Simulation summary

InGaZnO₄ in the amorphous phase, O atom (bonded to 1 In and 2 Ga; 3.40 Å from the defect) at an O vacancy (charge +2; the missing O was bonded to 1 In and 2 Zn; nearest metals In at 2.2 Å, Zn at 2.4 Å, Zn at 2.5 Å, Ga at 2.7 Å and Ga at 2.8 Å) | r2SCAN meta-GGA (remark: not checked against measurements; a learned potential made the glass; without the cell's charged background, about 0.2 eV higher per unit of positive charge; with the core hole its sign may differ) | O 1s binding energy shift in the initial-state approximation, relative to the O mean in the pristine film 0.21 eV | O 1s binding energy shift in the initial-state approximation, relative to the same atom without the defect 0.04 eV
a shorted capacitor of wurtzite Al0.75Y0.25N (0001) between Ta-ended TaN(111) electrodes, 8 cation planes thick, ordered alloy with zigzag chains of the rarer cation, rock-salt TaN strained to fit the film, abrupt single-domain model, at the interface that the polarization points toward | r2SCAN+rVV10 (remark: not checked against measurements; the electrode is strained by up to 7.8%; an electrode reconstructed) | distance between the film's outermost cation plane and the first electrode plane 2.61 Å | vertical buckling in the electrode's terminating layer at the interface 0.27 Å | Bader charge per unit area of the electrode half nearer the interface 0.08 e/nm² | mean Bader charge q_Bader of the film's outermost N -2.27 e | maximum vertical offset Δz of the film's N from its outermost cations (positive toward the electrode) -0.04 Å
surface dissociation step Si₂H₆(ad) → 2 SiH₃(ad) on molybdenum(111) | harmonic transition-state theory on rev-vdW-DF2 (remark: this method missed its lab check on barriers; it probably has a faster way to split) | log10 of the forward rate constant in s⁻¹ at 200 °C 12.5 | log10 of the forward rate constant in s⁻¹ at 300 °C 12.5 | log10 of the forward rate constant in s⁻¹ at 400 °C 12.5 | log10 kb (s⁻¹ per site, unit coverages) at 300 °C -15.0 | reactive sticking coefficient at 300 °C (log10) 0.0
Si(100)-p(2×2) (clean, buckled dimers), Si atom (in Cl2HSi; bonded to H and 2 Cl, and to Si of the surface) of reacted SiHCl3 (split into Cl2HSi (on Si) and Cl (on Si)), areal coverage of 0.85 per square nanometer | HSE06 ΔSCF on r2SCAN+rVV10 geometries (remark: not checked against measurements; other products may be lower) | Si 2p3/2 XPS peak shift on the binding-energy scale (zero at Si bonded to H and 3 Cl in gas-phase SiHCl₃) -2.79 eV